HSE06 on r2SCAN+rVV10 geometries run on polar o-phase of HfO2 (Pca2₁), clamped to the polar phase's (111) plane at +1% biaxial strain, in its own lowest orientation (remark: not checked against measurements) finished: computed bandgap = 6.1 eV
HSE06 on r2SCAN+rVV10 geometries run on polar o-phase of ZrO2 (Pca2₁), clamped to the polar phase's (111) plane at +1% biaxial strain, in its own lowest orientation (remark: not checked against measurements) finished: computed bandgap = 5.5 eV
r2SCAN run on HfO2 in the antipolar orthorhombic Pbca structure with a non-compensated O vacancy content of 3.12% (per O site), clamped to the polar phase's (001) plane at 0% biaxial strain, in its own lowest orientation, Hf32O62 cell (remark: not checked against measurements) finished: computed bandgap (counting any defect levels) = 1.6 eV
HSE06 run on P21/c monoclinic phase of HfO2 with Si dopants on 3.12% of cation sites and Sn co-dopants on 3.12%, stress-free, one quasi-random Hf30SiSnO64 cell (remark: not checked against measurements) finished: computed bandgap (counting any defect levels) = 5.5 eV